Simulation summary

At the rev-vdW-DF2//r2SCAN+rVV10 level, the reaction Mn* + 2 Cl* + NH3(g) → Mn vacancy + MnCl(NH2)(g) + HCl(g) at a top Mn atom (originally bonded to 5 Cl) on MnCl₂(10-14) (surface unit cell of 1.58 nm²) (remark: r2SCAN+rVV10 missed its lab check on which materials etch) shows an overall reaction energy per atom removed of 3.52 eV. According to RPBE//r2SCAN+rVV10, the reaction Sn* + 4 F* + pyridine(g) → Sn vacancy + SnF4(py)(g) (py = pyridine) at a top Sn atom (originally bonded to 5 O and 1 F) on fluorinated rutile SnO₂(110) slab with 9.3 surface F per nm² (surface unit cell of 1.29 nm²) (remark: not checked against measurements; sensitive to the slab's thickness) has an overall reaction energy per atom removed of 1.79 eV. According to HSE06-D3(BJ)//r2SCAN+rVV10, the reaction Ba* + 2 F* + 2 H2(g) → Ba vacancy + BaH2(g) + 2 HF(g) at a top Ba atom (originally bonded to 7 F) on BaF₂(111) (surface unit cell of 1.48 nm²) (remark: r2SCAN+rVV10 missed its lab check on which materials etch) has an overall reaction energy per atom removed of 10.40 eV. At the RPBE//r2SCAN+rVV10 level, the reaction Pb* + 2 F* + NH3(g) → Pb vacancy + PbF2(NH3)(g) at a top Pb atom (originally bonded to 7 F) on (111) crystal plane of beta-phase PbF₂, as a surface (surface unit cell of 1.35 nm²) (remark: not checked against measurements; the vacancy's form may be peculiar to r2SCAN+rVV10) shows an overall reaction energy per atom removed of 2.30 eV.